DFT results

[HSE06 on r2SCAN+rVV10 geometries] polar orthorhombic Pca2₁ HfO2 with an O vacancy at the 180° domain wall on (010), Pbca-type wall (tetragonal X_2⁻ mode changes sign, polar layers in register), net charge +2, defect at fractional position (0.25, 0.25, 0.25) of the nonpolar parent, O site with CN = 4, wall area 53 Å² per defect, wall migration by the shift-across path (O crosses the cation plane) (remark: not checked against measurements; uncorrected for its images' field, which can attract the wall): E_b (wall step through the defect, easier direction) = 1.421 eV, energy barrier for the domain wall to step through the defect in the harder direction = 1.465 eV, overall migration barrier of the domain wall past the defect in the easier direction = 1.532 eV, overall energy barrier for the domain wall to pass the defect, harder direction = 1.532 eV